Simulation summary

Calculations on Ru2PtGa4 (I4/mmm, #139) with r2SCAN yield a Bader partial charge averaged over Ru sites of -0.63 e, a Bader partial charge averaged over Pt sites of -1.06 e and a Bader partial charge averaged over Ga sites of 0.58 e.
Calculations on Rb3CaMg2Br9 (P-3m1, #164) with r2SCAN+rVV10 yield a Bader partial charge averaged over Rb sites of 0.88 e, a Bader partial charge averaged over Ca sites of 1.54 e, a Bader partial charge averaged over Mg sites of 1.72 e and a Bader partial charge averaged over Br sites of -0.85 e.
Calculations on Rb3Pb2NpSe6 (C2/m, #12) with r2SCAN+rVV10 yield a Bader partial charge averaged over Rb sites of 0.79 e, a Bader partial charge averaged over Pb sites of 0.97 e, a Bader partial charge averaged over Np sites of 1.91 e and a Bader partial charge averaged over Se sites of -1.04 e.
Calculations on NaGa2I3 (I4/mmm) with r2SCAN+rVV10 yield a Bader partial charge averaged over Na sites of 0.87 e, a Bader partial charge averaged over Ga sites of 0.55 e and a Bader partial charge averaged over I sites of -0.65 e.
Calculations on FeIr2Pt (P2/m, #10) with r2SCAN yield a Bader partial charge averaged over Fe sites of 0.86 e, a Bader partial charge averaged over Ir sites of -0.23 e and a Bader partial charge averaged over Pt sites of -0.40 e.
With r2SCAN, we obtain for YMgAu4Al2 (R-3m) a Bader partial charge averaged over Y sites of 1.82 e, a Bader partial charge averaged over Mg sites of 1.64 e, a Bader partial charge averaged over Au sites of -1.65 e and a Bader partial charge averaged over Al sites of 1.57 e.
With r2SCAN, we obtain for VZn6 (Fm-3m, #225) a Bader partial charge averaged over V sites of 0.82 e and a Bader partial charge averaged over Zn sites of -0.14 e.
Calculations on La3Cu2In9 (Immm, #71) with r2SCAN yield a Bader partial charge averaged over La sites of 1.36 e, a Bader partial charge averaged over Cu sites of -0.42 e and a Bader partial charge averaged over In sites of -0.36 e.